Simulation summary

Calculations on CaBe2Ge2(100) surface (space group P4/nmm) (4.0 Å film) with PW91 yield a vacuum work function of 3.83 eV.
With PBEsol, we obtain for TiSe(10-10) surface (space group P63/mmc) (8.7 Å film) a vacuum work function of 3.90 eV.